Compound & Symmetry & Case & Theory & Remark & Result \\
\hline
cubic AuIn3 & Pm-3n, cubic & - & DFT (r2SCAN) & doubtful & D(E) averaged from about 0.2 eV below to about 0.2 eV above EF 0.426 states/eV per atom \\
orthorhombic TiTaSiGe & Pmmm, orthorhombic & under biaxial strain of +2% in the (001) plane & LAK & - & D(E) averaged from about 0.2 eV below to about 0.2 eV above EF 0.444 states/eV per atom \\
orthorhombic TiAl2 & Cmmm, orthorhombic & - & DFT (PBEsol) & - & D(E) averaged from about 0.2 eV below to about 0.2 eV above EF 0.442 states/eV per atom \\
SnSi3C2Ge2 & Pmm2 & +1.2% biaxial strain in the (100) plane & DFT (PBEsol) & - & D(E) averaged from about 0.2 eV below to about 0.2 eV above EF 0.231 states/eV per atom; E(ε) − E(0) 2.896 meV/atom; average in-plane stress (σxx + σyy)/2 (tensile > 0) 2.373 GPa \\
monoclinic HfZrTi2Si4 & Pm, monoclinic & - & AM05 & doubtful: the k-mesh, or the interpolation on it, may be too coarse & D(E) averaged from about 0.2 eV below to about 0.2 eV above EF 0.291 states/eV per atom \\
monoclinic NbW3CN3 & Cm, monoclinic & - & DFT (PBEsol) & - & D(E) averaged from about 0.2 eV below to about 0.2 eV above EF 0.344 states/eV per atom \\
half-Heusler LiInSn & F-43m, cubic & - & SCAN & doubtful & D(E) averaged from about 0.2 eV below to about 0.2 eV above EF 0.057 states/eV per atom \\
tetragonal MnFePdNi5 & P4/mmm, tetragonal & - & DFT (PBEsol) & - & D(E) averaged from about 0.2 eV below to about 0.2 eV above EF 0.703 states/eV per atom; degree of spin polarisation around EF -38.85 %; largest on-site spin moment 3.450 Bohr magnetons \\
tetragonal WMoC & I-4m2, tetragonal & - & DFT (PBEsol) & - & D(E) averaged from about 0.2 eV below to about 0.2 eV above EF 0.411 states/eV per atom \\
tetragonal WMoO6 & P4/mmm, tetragonal & external pressure of 7.5 GPa & DFT (LDA) & doubtful & D(E) averaged from about 0.2 eV below to about 0.2 eV above EF 0.091 states/eV per atom \\
cubic LuTbFe4 & F-43m, cubic & - & DFT (PBE) & - & D(E) averaged from about 0.2 eV below to about 0.2 eV above EF 0.552 states/eV per atom; degree of spin polarisation around EF 2.14 %; largest on-site spin moment 7.982 Bohr magnetons \\
orthorhombic TaAl & Cmmm, orthorhombic & - & WC & - & D(E) averaged from about 0.2 eV below to about 0.2 eV above EF 0.368 states/eV per atom \\